Computed values

According to HSE06 ΔSCF on r2SCAN+rVV10 geometries, a surface Ga atom (bonded to 3 As, and to F of the adsorbate; 2.4 Å below the adsorbate-free surface's top heavy atom) beside reacted ClF3 (split into Cl (on As), F (on As) and 2 × F (on Ga)) on clean GaAs(110) surface (θ = 0.74 nm⁻²) (remark: its lab check passed, but had no case like this; other products may be lower) has a core-level Ga 2p3/2 binding-energy shift (relative to the substrate's own line) of 0.53 eV.
According to r2SCAN ΔSCF on r2SCAN+rVV10 geometries, a surface Ga atom (bonded to 3 O, and to N of the adsorbate; 0.2 Å below the adsorbate-free surface's top heavy atom; one of 3 alike) beside intact adsorbed Hf(NMe2)4 on clean β-Ga2O3(010) surface (θ = 0.73 nm⁻²) (remark: its lab check passed, but had no case like this; the surface is metastable, as it has a lower form; partly dissociated, with a bond stretched by over 18%; a bond of the surface opens) has a core-level Ga 2p3/2 binding-energy shift (relative to the substrate's own line) of -0.14 eV, an initial-state part of the Ga 2p3/2 shift (relative to the substrate's own line) of 0.10 eV and a final-state (screening) part of the Ga 2p3/2 shift (relative to the substrate's own line) of -0.24 eV.
At the r2SCAN ΔSCF on r2SCAN+rVV10 geometries level, a surface Ga atom (bonded to 3 N, and to O of the adsorbate; 0.1 Å below the adsorbate-free surface's top heavy atom; one of 5 alike) beside reacted W(CO)6 (split into C6O5W (on Ga and N) and O (on Ga)) on clean GaN(10-10) surface (θ = 1.01 nm⁻²) (remark: its lab check passed, but had no case like this; other products may be lower) shows a core-level Ga 2p3/2 binding-energy shift (relative to the substrate's own line) of 0.51 eV, an initial-state part of the Ga 2p3/2 shift (relative to the substrate's own line) of 0.42 eV and a final-state (screening) part of the Ga 2p3/2 shift (relative to the substrate's own line) of 0.09 eV.